Simulation summary

Ba3ZrTi2O9 (Pmm2, orthorhombic), +2% uniaxial strain along [001], other dimensions held
functional: DFT-PBEsol
energy relative to the unstrained structure: 2.604 meV atom⁻¹
uniaxial normal stress (compression negative): 3.346 GPa

ZnO, -0.8% biaxial strain in the (0001) plane
functional: DFT-PBEsol
energy relative to the unstrained structure: 1.027 meV atom⁻¹
mean in-plane stress σ∥ (positive = tensile): -1.742 GPa

InGa3Al2P6 (Pm, monoclinic), +1% uniaxial strain along [010]
functional: GFN1-xTB (tight binding)
energy relative to the unstrained structure: 0.673 meV atom⁻¹
uniaxial normal stress (compression negative): 0.953 GPa

NbSiC2 (R3m, rhombohedral), +1.8% shear strain between [11-20] and [1-100]
functional: SevenNet-l3i5 (machine-learned potential)
energy relative to the unstrained structure: 1.139 meV atom⁻¹
shearing stress (τ): 1.635 GPa

ordered Ga0.25Al0.75N (P-43m, cubic), +3.6% shear strain between [001] and [110]
functional: CHGNet 0.3.0 (machine-learned potential)
energy relative to the unstrained structure: 4.712 meV atom⁻¹
shearing stress (τ): 3.776 GPa

vacancy-ordered double perovskite Rb2PdI6, +3% uniaxial strain along [111], other dimensions held
functional: DFT-PBEsol
energy relative to the unstrained structure: 2.367 meV atom⁻¹
uniaxial normal stress (compression negative): 0.634 GPa

ordered In0.125Ga0.875P (P3m1, trigonal), +3% biaxial strain in the (0001) plane, other dimensions held
functional: DFT (LDA)
remark: doubtful
energy relative to the unstrained structure: 22.12 meV atom⁻¹

Ta2Nb2AsBi3 (C2, monoclinic), +2% biaxial strain in the (001) plane, other dimensions held
functional: DFT (LDA)
remark: doubtful
energy relative to the unstrained structure: 16.55 meV atom⁻¹

KLaHfSnO6 (P4mm, tetragonal), +3.6% biaxial strain in the (001) plane, other dimensions held
functional: MACE-MPA-0 (machine-learned potential)
energy relative to the unstrained structure: 36.18 meV atom⁻¹
mean in-plane stress σ∥ (positive = tensile): 10.54 GPa

ordered In0.5Ga0.5As (P3m1, trigonal), +0.75% biaxial strain in the (11-20) plane
functional: PET-OMat-S+D3(BJ) (machine-learned potential)
energy relative to the unstrained structure: 1.143 meV atom⁻¹
mean in-plane stress σ∥ (positive = tensile): 0.899 GPa

ordered ZrS1.5Se0.5, isolated sheet, +1.6% biaxial strain in its plane
functional: DFT-r2SCAN
energy relative to the unstrained structure: 6.842 meV atom⁻¹
average in-plane stress σ2D (+ tensile, − compressive): 1.812 N/m

Ga2AlN3 (P63mc), +1.12% shear strain between [0001] and [11-20]
functional: PET-MAD-S 1.6 (machine-learned potential)
energy relative to the unstrained structure: 0.449 meV atom⁻¹
shearing stress (τ): 1.139 GPa